Relaxed structures from a DFT study of these cases:
- interstitial C in AuAl (P21/m)
- C at a vacancy of Au near Au on Al's site in AuAl (P21/m)
- interstitial C next to a vacancy of Al in AuAl (P21/m)
- off-center C on Au's site in AuAl (P21/m)
- the rearranged defect that replaces one Au with C in AuAl (P21/m)

They can include metastable forms and reference structures, such as a clean host or a free molecule. Learned potentials proposed many of the starting structures, and made any amorphous part.

A periodic cell (Al120Au119C), relaxed in r2SCAN:
240
Lattice="-5.8495 10.2845 -12.6805 5.8495 10.2845 12.6805 12.8921 10.2845 -6.3193" pbc="T T T"
Au 1.781 16.306 -15.843
Au 5.756 17.948 -15.849
Au 8.111 19.697 -15.816
Al 3.385 17.984 -14.707
Al 6.365 16.277 -13.787
Al 6.353 19.701 -13.811
Au 2.433 16.291 -12.774
Au 8.774 16.268 -12.777
Au 8.762 19.731 -12.779
Au 8.776 23.118 -12.769
Au 4.834 14.581 -12.548
Au 4.848 17.994 -12.538
Al 0.913 14.576 -11.511
Al 7.245 14.564 -11.502
Al 7.268 17.997 -11.533
Al 7.252 21.424 -11.509
Al -2.428 12.881 -10.608
Al 3.849 12.89 -10.644
Al 3.919 16.27 -10.614
Al 10.24 16.269 -10.619
Al 3.918 19.717 -10.628
Al 10.226 19.709 -10.61
Al 10.256 23.132 -10.631
Al 10.305 26.539 -10.592
Au -0.833 11.141 -9.52
Au 5.502 11.209 -9.542
Au 7.885 12.793 -9.456
Au 1.518 12.857 -9.453
Au 5.496 14.541 -9.488
Au -0.853 14.597 -9.491
Au 1.536 16.303 -9.488
Au 7.864 16.276 -9.472
Au 5.501 17.995 -9.518
Au 7.868 19.695 -9.471
Au 5.51 21.44 -9.518
Au 7.881 23.191 -9.49
Al -3.174 7.722 -8.375
Al -3.207 11.14 -8.396
Al 3.161 11.134 -8.384
Al 3.117 14.579 -8.372
Al 9.432 14.56 -8.351
Al 3.14 18.007 -8.374
Al 9.462 17.983 -8.366
Al 9.441 21.441 -8.378
Al 9.525 24.808 -8.325
Al -0.192 9.408 -7.5
Al 6.074 12.768 -7.465
Al -0.249 12.857 -7.461
Al -0.211 16.304 -7.466
Al 6.121 16.285 -7.459
Al 6.109 19.718 -7.468
Al 6.133 23.145 -7.468
Au 2.205 9.411 -6.485
Au 8.526 12.79 -6.496
Au 2.165 12.886 -6.463
Au 2.211 16.298 -6.458
Au 8.526 19.715 -6.451
Au 8.526 16.301 -6.414
Au 2.213 19.734 -6.444
Au 8.537 23.139 -6.417
Au 8.479 9.476 -6.263
Au 10.923 11.105 -6.271
Au -1.73 7.73 -6.212
Au 4.561 7.717 -6.207
Au -1.721 11.108 -6.235
Au 4.54 11.117 -6.188
Au -1.737 14.593 -6.209
Au 4.605 14.57 -6.229
Au 10.915 14.582 -6.2
Au 4.604 18.002 -6.211
Au 10.92 17.999 -6.197
Au 4.609 21.442 -6.212
Au 10.926 21.423 -6.211
Au 10.952 24.834 -6.168
Au 10.942 28.302 -6.175
Al 6.954 7.728 -5.274
Al 0.697 7.704 -5.214
Al 0.698 11.12 -5.219
Al 6.919 11.14 -5.232
Al 13.332 11.146 -5.185
Al 7.04 14.519 -5.234
Al 0.693 14.592 -5.201
Al 13.332 14.581 -5.172
Al 0.732 18.003 -5.201
Al 7.01 18.019 -5.183
Al 13.321 18.033 -5.152
Al 7.017 21.423 -5.184
Al 13.326 21.384 -5.162
Al 13.372 24.849 -5.172
Al 7.027 24.907 -5.24
Al 13.375 28.284 -5.19
Al 3.656 6.002 -4.337
Al 3.671 9.411 -4.311
Al 3.675 12.829 -4.326
Al 9.997 12.834 -4.328
Al 3.697 16.264 -4.294
Al 10.01 16.291 -4.257
Al 3.695 19.723 -4.284
Al 9.968 19.713 -4.273
Al 10.021 23.127 -4.257
Al 9.972 26.576 -4.31
Al 10.085 9.438 -4.226
Au -1.087 4.264 -3.183
Au -1.067 7.706 -3.197
Au 5.263 7.703 -3.198
Au 1.306 9.413 -3.157
Au 7.66 9.415 -3.165
Au -1.065 11.127 -3.194
Au 5.262 11.12 -3.165
Au 11.614 11.186 -3.159
Au 1.323 12.82 -3.155
Au 7.636 12.824 -3.165
Au -1.024 14.524 -3.175
Au 5.279 14.529 -3.218
Au 11.574 14.56 -3.153
Au 7.626 16.271 -3.159
Au -0.949 17.919 -3.191
Au 5.263 17.99 -3.172
Au 5.26 21.458 -3.178
Au 7.634 23.17 -3.16
Au 11.593 24.881 -3.18
Au 1.299 5.987 -3.145
Au 13.963 12.891 -3.111
Au 1.363 16.215 -3.133
Au 13.929 16.302 -3.118
Au 11.563 18.022 -3.136
Au 1.335 19.72 -3.149
Au 7.607 19.719 -3.118
Au 13.938 19.728 -3.064
Au 11.567 21.396 -3.134
Au 13.957 23.117 -3.149
Au 13.979 26.583 -3.126
Al 9.206 14.549 -2.053
Al 2.929 4.32 -2.021
Al 2.901 7.698 -2.049
Al 2.898 11.122 -2.042
Al 9.23 11.141 -2.036
Al 2.934 14.51 -2.037
Al 2.896 17.987 -2.044
Al 9.171 17.998 -2.005
Al 9.185 21.438 -2.028
Al 2.894 21.458 -2.046
Al 9.22 24.886 -2.042
Al 5.898 9.398 -1.151
Al 5.849 16.243 -1.15
Al -0.431 19.69 -1.163
Al -0.452 2.592 -1.114
Al -0.457 6.009 -1.136
Al 5.875 5.998 -1.131
Al -0.461 9.418 -1.141
Al -0.433 12.833 -1.129
Al 5.878 12.846 -1.139
Al 12.208 12.864 -1.095
Al -0.439 16.27 -1.119
Al 12.231 16.372 -1.051
Al 5.855 19.743 -1.113
Al 5.852 23.197 -1.146
Al 12.196 23.17 -1.146
Al 12.184 19.652 -1.007
Au 1.957 2.587 -0.103
Au 1.945 6.027 -0.088
Au 1.956 9.415 -0.133
Au 8.304 9.412 -0.12
Au 1.964 12.82 -0.094
Au 8.293 12.852 -0.119
Au 8.251 16.229 -0.126
Au 1.981 16.268 -0.125
Au 1.974 19.733 -0.125
Au 14.572 19.736 -0.067
Au 8.254 19.767 -0.067
Au 8.268 23.18 -0.138
Au 14.621 23.192 -0.134
Au 14.589 16.438 0.015
Au 4.363 7.716 0.126
Au 4.375 11.111 0.113
Au 10.694 11.133 0.126
Au 4.356 14.536 0.138
Au 10.695 14.598 0.105
Au 4.367 17.994 0.11
Au 10.6 17.987 0.128
Au 4.352 21.468 0.125
Au 10.667 21.464 0.111
Au 4.349 4.315 0.164
Al 6.769 7.724 1.15
Al 6.786 11.123 1.127
Al 13.109 14.604 1.106
Al 6.791 17.979 1.119
Al 13.077 21.529 1.115
Al 6.763 14.543 1.155
Al 6.757 21.489 1.152
Al 13.623 18.485 1.924
Al 3.389 9.42 2.047
Al 9.767 12.866 2.035
Al 3.442 16.284 2.039
Al 9.732 16.274 2.032
Al 3.436 19.719 2.033
Al 9.836 19.717 2.046
Al 3.41 6.027 2.08
Al 3.446 12.824 2.054
Al 16.213 19.698 2.097
Al 16.052 23.124 2.079
Au 5.02 11.105 3.146
Au 5.031 18.009 3.131
Au 11.39 17.959 3.09
Au 5.007 7.741 3.172
Au 7.403 9.431 3.197
Au 7.387 12.831 3.181
Au 5.02 14.561 3.16
Au 11.335 14.577 3.166
Au 13.772 16.159 3.183
Au 7.382 16.294 3.2
Au 7.429 19.704 3.16
C 14.677 19.523 3.353
Al 15.298 21.24 4.213
Al 2.637 7.725 4.333
Al 2.672 11.14 4.325
Al 8.997 11.147 4.303
Al 2.656 14.57 4.273
Al 8.965 14.561 4.282
Al 15.43 17.949 4.298
Al 9.035 17.989 4.284
Al 12.886 19.743 4.262
Al 2.607 4.344 4.369
Al 5.644 9.453 5.226
Al 5.639 12.829 5.198
Al 5.6 16.287 5.202
Al 11.952 16.38 5.161
Au 8.057 12.861 6.215
Au 8.011 16.247 6.2
Au 14.393 16.331 6.179
Au 10.463 14.587 6.421
Au 4.139 7.738 6.478
Au 4.12 11.153 6.499
Au 4.122 14.543 6.454
Al 6.559 11.171 7.498
Al 6.521 14.558 7.478
Al 9.529 12.891 8.375
Au 4.836 11.2 9.514
Au 7.18 12.911 9.544
Au 11.12 14.605 9.462

A periodic cell (Al120Au119C), relaxed in r2SCAN:
240
Lattice="-5.8495 10.2845 -12.6805 5.8495 10.2845 12.6805 12.8921 10.2845 -6.3193" pbc="T T T"
Au 8.107 19.712 -15.854
Au 1.783 16.288 -15.841
Au 5.731 18.017 -15.84
Al 3.362 18.015 -14.743
Al 6.354 16.267 -13.789
Al 6.389 19.712 -13.797
Au 2.446 16.289 -12.807
Au 8.769 16.28 -12.771
Au 8.771 19.712 -12.757
Au 8.769 23.144 -12.771
Au 4.844 14.54 -12.566
Au -1.492 14.565 -12.557
Au 4.845 18.007 -12.585
Al 7.259 14.532 -11.55
Al 0.929 14.571 -11.547
Al 7.25 17.991 -11.518
Al 7.25 21.433 -11.518
Al 3.928 16.288 -10.653
Al -2.389 9.427 -10.612
Al -2.444 12.856 -10.629
Al 3.876 12.885 -10.631
Al 10.241 16.279 -10.625
Al 3.924 19.712 -10.637
Al 10.243 19.712 -10.598
Al 10.241 23.145 -10.625
Al 10.223 26.577 -10.565
Au -0.832 11.168 -9.503
Au 5.472 11.209 -9.469
Au 1.517 12.898 -9.466
Au -0.852 14.57 -9.535
Au 5.49 14.579 -9.511
Au 1.553 16.286 -9.522
Au 7.874 16.25 -9.479
Au 5.505 17.991 -9.51
Au 7.874 19.712 -9.475
Au 5.505 21.433 -9.51
Au 7.874 23.174 -9.479
Au 7.855 12.892 -9.434
Al -3.216 7.72 -8.38
Al -3.216 11.134 -8.38
Al 3.082 11.172 -8.359
Al 3.14 14.591 -8.366
Al 3.133 17.997 -8.377
Al 9.45 17.979 -8.372
Al 9.45 21.445 -8.372
Al 9.473 14.581 -8.326
Al 9.473 24.843 -8.326
Al 6.141 9.427 -7.604
Al -0.211 9.427 -7.481
Al -0.154 16.21 -7.508
Al 6.135 16.291 -7.452
Al 6.122 19.712 -7.463
Al 6.135 23.133 -7.452
Al 6.102 12.847 -7.446
Al -0.234 12.885 -7.447
Au 8.5 9.427 -6.575
Au 8.52 12.831 -6.459
Au 2.185 9.427 -6.446
Au 10.878 11.124 -6.382
Au 2.198 12.869 -6.438
Au 2.228 16.291 -6.447
Au 8.536 16.31 -6.404
Au 2.187 19.712 -6.432
Au 8.532 19.712 -6.443
Au 8.536 23.114 -6.404
Au 10.878 28.3 -6.382
Au -1.729 7.726 -6.226
Au 4.593 7.751 -6.223
Au -1.729 11.129 -6.226
Au 4.593 11.104 -6.223
Au -1.738 14.608 -6.189
Au 4.616 14.586 -6.206
Au 10.914 14.567 -6.169
Au 4.609 18.004 -6.211
Au 10.928 18.01 -6.205
Au 4.609 21.42 -6.211
Au 10.928 21.414 -6.205
Au 10.914 24.857 -6.169
Al 0.682 7.705 -5.199
Al 7.011 7.741 -5.229
Al 0.682 11.149 -5.199
Al 7.011 11.114 -5.229
Al 13.262 11.16 -5.208
Al 0.698 14.591 -5.185
Al 7.045 14.564 -5.192
Al 13.336 14.569 -5.174
Al 0.677 17.975 -5.183
Al 7.017 18.026 -5.164
Al 13.334 17.983 -5.194
Al 7.017 21.398 -5.164
Al 13.334 21.441 -5.194
Al 7.045 24.86 -5.192
Al 13.336 24.855 -5.174
Al 13.262 28.264 -5.208
Al 10.021 9.427 -4.381
Al 3.689 5.998 -4.302
Al 3.668 9.427 -4.293
Al 10.008 12.799 -4.321
Al 3.689 12.857 -4.302
Al 3.677 16.306 -4.275
Al 3.673 19.712 -4.284
Al 9.998 19.712 -4.263
Al 10.008 26.625 -4.321
Al 10.021 16.318 -4.248
Al 10.021 23.106 -4.248
Au -1.063 4.286 -3.187
Au -1.065 7.704 -3.185
Au 5.264 7.717 -3.188
Au 1.304 9.427 -3.154
Au 7.639 9.427 -3.206
Au 5.264 11.138 -3.188
Au 11.581 11.123 -3.16
Au -1.065 11.151 -3.185
Au 7.633 12.852 -3.16
Au -1.063 14.569 -3.187
Au 5.275 14.584 -3.194
Au 11.568 14.552 -3.164
Au 5.261 18.014 -3.151
Au 1.299 19.712 -3.16
Au 13.966 19.712 -3.217
Au 5.261 21.409 -3.151
Au 11.568 24.872 -3.164
Au 1.314 5.993 -3.147
Au 1.314 12.862 -3.147
Au 13.948 12.862 -3.122
Au 1.302 16.299 -3.14
Au 7.653 16.331 -3.117
Au 13.934 16.262 -3.119
Au -1.108 18.005 -3.147
Au 11.607 18.027 -3.132
Au 7.656 19.712 -3.081
Au 11.607 21.397 -3.132
Au 7.653 23.093 -3.117
Au 13.934 23.162 -3.119
Au 13.948 26.562 -3.122
Al 9.211 11.125 -2.062
Al 2.905 4.274 -2.044
Al 2.895 7.711 -2.046
Al 2.895 11.143 -2.046
Al 2.905 14.581 -2.044
Al 9.213 14.565 -2.049
Al 2.882 18.017 -2.017
Al 2.882 21.407 -2.017
Al 9.213 24.859 -2.049
Al 9.274 18.025 -1.945
Al 9.274 21.398 -1.945
Al 5.889 9.427 -1.151
Al -0.424 19.712 -1.155
Al -0.468 2.605 -1.143
Al -0.466 5.99 -1.135
Al 5.878 5.988 -1.147
Al -0.447 9.427 -1.143
Al -0.466 12.865 -1.135
Al 5.878 12.867 -1.147
Al 12.203 12.872 -1.109
Al -0.468 16.25 -1.143
Al 5.87 16.288 -1.13
Al 12.22 16.354 -1.068
Al 5.89 19.712 -1.082
Al 5.87 23.136 -1.13
Al 12.22 23.07 -1.068
Al 12.272 19.712 -1.048
Au 14.719 19.712 -0.339
Au 1.945 2.564 -0.115
Au 1.956 5.992 -0.125
Au 1.968 9.427 -0.125
Au 8.294 9.427 -0.123
Au 1.956 12.863 -0.125
Au 8.295 12.85 -0.126
Au 1.945 16.291 -0.115
Au 8.297 16.29 -0.118
Au 1.946 19.712 -0.063
Au 8.297 23.134 -0.118
Au 14.59 16.402 -0.026
Au 8.294 19.712 -0.02
Au 14.59 23.022 -0.026
Au 4.368 7.706 0.107
Au 4.368 11.149 0.107
Au 10.694 11.133 0.096
Au 4.358 14.574 0.123
Au 10.693 14.599 0.114
Au 4.357 17.996 0.14
Au 4.357 21.428 0.14
Au 10.763 18.052 0.236
Au 10.763 21.372 0.236
Al 6.779 7.721 1.131
Al 6.779 11.134 1.131
Al 6.778 14.569 1.133
Al 13.108 14.608 1.131
Al 6.773 17.966 1.169
Al 6.773 21.458 1.169
Al 13.35 18.269 1.553
Al 13.35 21.155 1.553
Al 16.319 19.712 1.811
Al 3.416 5.988 2.035
Al 3.456 9.427 2.025
Al 3.416 12.867 2.035
Al 9.777 12.851 2.028
Al 9.726 16.254 2.049
Al 3.406 16.284 2.052
Al 16.073 23.132 2.116
Al 9.805 19.712 2.151
C 14.474 19.712 2.536
Au 5.026 7.707 3.146
Au 5.026 11.148 3.146
Au 4.997 14.569 3.145
Au 7.397 9.427 3.198
Au 7.402 12.853 3.159
Au 11.339 14.56 3.169
Au 7.366 16.241 3.214
Au 13.704 16.247 3.246
Au 11.322 17.93 3.211
Au 5.018 17.972 3.177
Au 7.387 19.712 3.198
Al 15.014 18.309 3.974
Al 15.014 21.115 3.974
Al 2.652 7.672 4.232
Al 2.652 11.183 4.232
Al 2.636 4.306 4.342
Al 8.982 11.143 4.303
Al 2.636 14.549 4.342
Al 8.99 14.548 4.314
Al 8.932 17.968 4.321
Al 5.637 9.427 5.213
Al 5.696 12.929 5.172
Al 5.616 16.255 5.233
Al 11.951 16.292 5.235
Au 8.077 12.849 6.233
Au 8.047 16.27 6.242
Au 14.369 16.308 6.221
Au 4.176 7.619 6.37
Au 4.176 11.236 6.37
Au 4.111 14.531 6.492
Au 10.466 14.554 6.474
Al 6.526 11.164 7.498
Al 6.548 14.548 7.495
Al 9.526 12.834 8.406
Au 4.741 11.135 9.534
Au 7.151 12.841 9.541
Au 11.124 14.556 9.486

A periodic cell (Al120Au119C), relaxed in r2SCAN:
240
Lattice="-5.8495 10.2845 -12.6805 5.8495 10.2845 12.6805 12.8921 10.2845 -6.3193" pbc="T T T"
Al 7.543 21.433 -17.862
Au 1.787 16.345 -15.882
Au 5.758 18.007 -15.853
Au 8.125 19.712 -15.804
Al 3.387 18.004 -14.708
Al 6.368 16.305 -13.816
Al 6.355 19.712 -13.79
Au 2.431 16.305 -12.786
Au 8.777 16.296 -12.788
Au 8.76 19.712 -12.769
Au 8.777 23.128 -12.788
Au 4.829 14.619 -12.579
Au 4.842 17.99 -12.542
Al 0.921 14.587 -11.525
Al 7.232 14.599 -11.531
Al 7.258 17.994 -11.517
Al 7.258 21.429 -11.517
Al 3.781 12.957 -10.684
Al -2.393 12.865 -10.636
Al 3.907 16.282 -10.609
Al 10.24 16.287 -10.627
Al 3.911 19.712 -10.628
Al 10.226 19.712 -10.6
Al 10.24 23.137 -10.627
Al 10.234 26.557 -10.612
Au 5.482 11.356 -9.597
Au -0.815 11.12 -9.546
Au 7.901 12.919 -9.464
Au 5.466 14.538 -9.494
Au -0.84 14.6 -9.511
Au 1.524 16.315 -9.472
Au 7.864 16.257 -9.477
Au 5.503 18.009 -9.511
Au 7.87 19.712 -9.462
Au 5.503 21.415 -9.511
Au 7.864 23.167 -9.477
Au 1.501 12.863 -9.448
Al -3.172 7.723 -8.385
Al -3.172 11.132 -8.385
Al 3.183 11.17 -8.393
Al 3.092 14.588 -8.361
Al 3.138 18.005 -8.373
Al 9.453 17.982 -8.366
Al 9.453 21.442 -8.366
Al 9.516 11.218 -8.338
Al 9.489 14.597 -8.337
Al 9.489 24.827 -8.337
Al -0.185 9.427 -7.512
Al -0.254 12.843 -7.463
Al 6.113 16.277 -7.474
Al 6.109 19.712 -7.452
Al 6.113 23.147 -7.474
Al 6.097 12.765 -7.443
Al -0.252 16.353 -7.449
Au 2.214 9.427 -6.507
Au 2.171 12.87 -6.46
Au 2.203 19.712 -6.455
Au 8.634 9.427 -6.387
Au 8.525 12.829 -6.435
Au 2.183 16.311 -6.445
Au 8.53 16.285 -6.434
Au 8.524 19.712 -6.444
Au 8.53 23.139 -6.434
Au -1.723 7.747 -6.217
Au 4.589 7.776 -6.207
Au -1.723 11.108 -6.217
Au 4.589 11.079 -6.207
Au 10.984 11.195 -6.177
Au -1.735 14.585 -6.228
Au 4.593 14.568 -6.235
Au 10.948 14.586 -6.183
Au 4.601 17.987 -6.211
Au 10.927 17.997 -6.204
Au 4.601 21.437 -6.211
Au 10.927 21.427 -6.204
Au 10.948 24.838 -6.183
Au 10.984 28.229 -6.177
Al 6.992 7.833 -5.279
Al 6.992 11.022 -5.279
Al 0.7 7.742 -5.215
Al 0.7 11.113 -5.215
Al 0.674 14.581 -5.215
Al 7.009 14.557 -5.215
Al 13.365 14.588 -5.169
Al 0.693 18.018 -5.178
Al 7.011 17.997 -5.189
Al 13.338 18.031 -5.16
Al 7.011 21.427 -5.189
Al 13.338 21.393 -5.16
Al 13.365 24.836 -5.169
Al 7.009 24.867 -5.215
Al 13.393 28.275 -5.181
Al 3.689 6.029 -4.341
Al 3.652 9.427 -4.309
Al 10.007 9.427 -4.271
Al 3.689 12.826 -4.341
Al 10.014 12.846 -4.285
Al 3.692 16.262 -4.295
Al 9.997 16.29 -4.271
Al 3.667 19.712 -4.289
Al 9.977 19.712 -4.28
Al 9.997 23.134 -4.271
Al 10.014 26.578 -4.285
Au -1.056 4.301 -3.192
Au 1.318 6.018 -3.169
Au -1.065 7.714 -3.192
Au 5.27 7.733 -3.204
Au -1.065 11.141 -3.192
Au 5.27 11.122 -3.204
Au 11.607 11.133 -3.173
Au 1.318 12.836 -3.169
Au 7.636 12.795 -3.202
Au 5.275 14.529 -3.201
Au -1.056 14.554 -3.192
Au 11.592 14.569 -3.173
Au 1.337 16.235 -3.155
Au 7.623 16.273 -3.154
Au -1.024 17.95 -3.182
Au 5.255 17.997 -3.177
Au 11.566 18.007 -3.161
Au 5.255 21.427 -3.177
Au 11.566 21.417 -3.161
Au 7.623 23.151 -3.154
Au 11.592 24.855 -3.173
Au 1.308 9.427 -3.141
Au 7.632 9.427 -3.085
Au 13.974 12.845 -3.136
Au 13.954 16.314 -3.126
Au 1.308 19.712 -3.126
Au 7.61 19.712 -3.133
Au 13.954 23.11 -3.126
Au 13.974 26.579 -3.136
Au 13.936 19.712 -3.025
Al 9.197 14.52 -2.069
Al 9.197 24.904 -2.069
Al 2.919 4.332 -2.045
Al 2.917 7.714 -2.047
Al 2.917 11.141 -2.047
Al 9.236 11.136 -2.028
Al 2.919 14.523 -2.045
Al 2.891 17.976 -2.045
Al 9.186 18.009 -2.028
Al 2.891 21.448 -2.045
Al 9.186 21.415 -2.028
Al 5.888 6.031 -1.151
Al 5.888 12.824 -1.151
Al 5.84 16.244 -1.151
Al 5.84 23.179 -1.151
Al -0.418 2.608 -1.142
Al -0.435 6.012 -1.138
Al -0.461 9.427 -1.137
Al 5.861 9.427 -1.113
Al -0.435 12.843 -1.138
Al 12.218 12.834 -1.136
Al -0.418 16.247 -1.142
Al 12.18 16.259 -1.131
Al 5.895 19.712 -1.106
Al 12.167 19.712 -1.06
Al 12.18 23.165 -1.131
Au 8.263 16.232 -0.182
Au 8.263 23.192 -0.182
Au 1.992 2.601 -0.119
Au 1.961 6.029 -0.103
Au 1.959 9.427 -0.131
Au 8.29 9.427 -0.091
Au 1.961 12.826 -0.103
Au 8.281 12.835 -0.106
Au 14.613 16.243 -0.116
Au 1.992 16.253 -0.119
Au 1.972 19.712 -0.138
Au 14.613 23.181 -0.116
Au 8.291 19.712 -0.026
Au 4.368 4.334 0.128
Au 4.359 7.717 0.141
Au 4.359 11.138 0.141
Au 10.692 11.149 0.138
Au 4.368 14.521 0.128
Au 10.679 14.52 0.101
Au 4.371 17.99 0.112
Au 10.644 17.962 0.112
Au 14.538 19.712 0.12
Au 4.371 21.434 0.112
Au 10.644 21.462 0.112
Al 13.081 14.541 1.15
Al 6.791 17.941 1.135
Al 13.058 17.877 1.12
Al 6.791 21.483 1.135
Al 13.058 21.547 1.12
Al 6.767 7.721 1.151
Al 6.767 11.134 1.151
Al 6.771 14.552 1.156
Al 9.63 16.182 1.996
Al 3.456 16.274 2.044
Al 3.431 19.712 2.025
Al 3.421 6.031 2.071
Al 3.372 9.427 2.062
Al 3.421 12.824 2.071
Al 9.756 12.857 2.072
Al 9.9 19.712 2.096
Al 16.084 23.151 2.068
Al 15.969 19.712 2.303
Au 11.332 17.783 3.083
Au 5.035 18.02 3.135
Au 7.465 19.712 3.149
Au 4.999 7.743 3.169
Au 7.391 9.427 3.199
Au 4.999 11.112 3.169
Au 7.373 12.825 3.209
Au 5.01 14.539 3.169
Au 11.315 14.602 3.187
Au 13.751 16.22 3.217
Au 7.35 16.276 3.233
Al 12.858 19.712 3.493
C 14.712 19.712 3.88
Al 2.648 4.288 4.285
Al 8.988 11.134 4.307
Al 2.648 14.567 4.285
Al 8.941 14.551 4.32
Al 15.365 17.922 4.343
Al 9.032 17.969 4.288
Al 2.651 7.746 4.374
Al 2.651 11.109 4.374
Al 5.62 9.427 5.223
Al 5.598 12.786 5.232
Al 5.596 16.296 5.217
Al 11.947 16.375 5.238
Au 8.032 12.828 6.236
Au 8.021 16.269 6.22
Au 14.374 16.31 6.245
Au 10.443 14.571 6.446
Au 4.085 7.774 6.549
Au 4.085 11.081 6.549
Au 4.115 14.554 6.453
Al 6.542 11.121 7.502
Al 6.524 14.558 7.465
Al 9.542 12.878 8.386
Au 4.826 11.19 9.499
Au 7.186 12.905 9.525
Au 11.124 14.611 9.479
Al 5.383 9.427 11.552
